Formula	Symmetry	Case	observed	Method	Remark	Result
tetragonal Ge1 Pb2	I-4m2	neutral Pb vacancy (next to 4 Ge), supercell size: 30 atoms, chemical potential limit: Pb-rich	-	GGA-PBE	-	defect formation enthalpy ΔHf 1.05 eV
ZnSiAsSb	R3m	(11-20) surface, 8.2 Å film	-	GGA-PBEsol	-	theoretical minimum direct band gap 0.627 eV
rhombohedral Ca2TiSnO6 (calcium titanium tin oxide)	R3	-	-	MACE-MPA-0+D3(BJ) (machine-learned potential)	-	G_Hill 57.79 GPa; polycrystalline Young's modulus (Hill) 151.7 GPa; maximum phonon frequency at Γ (simulation cell) 643.2 cm⁻¹; E_mix (ref. CaTiO3 and CaSnO3, both R-3) 29.58 meV/atom; Poisson's ratio νH in the Hill approximation 0.313; longitudinal sound speed in the polycrystalline material 6.932 km/s
Se3 Te1 W2	-	2D sheet	-	GGA-PBEsol	doubtful	E_vac − E_CBM 3.33 eV
rhombohedral C1 Ge4 Si3 (11-20) surface	R3m	film thickness 5.6 Å	-	DFT-LDA	doubtful	density of states within about 0.2 eV of the Fermi energy 0.301 states/eV per atom
hexagonal BaTaS3 (barium tantalum sulfide)	P63/mmc	-	a = 6.826, c = 5.776 Å (2H-BaNiO3 type)	GGA-PBE	-	length of lattice vector a 6.935 Å; c lattice constant 5.733 Å
delta-WN (11-20) surface	-	film thickness 4.3 Å	-	GGA-PBEsol	-	surface energy γ 2.28 J m⁻²
Sc2MnSe4	Fd-3m	neutral Se vacancy, 28-atom cell	-	HSE	doubtful: the moment doesn't fit the electron count, so bands are partly filled on this k-mesh	theoretical widest gap in the density of states around EF 1.592 eV; theoretical E_gap (HOMO-LUMO) 0.000 eV; total magnetization of the cell 18.5 μB; largest atomic spin magnetic moment 4.475 μB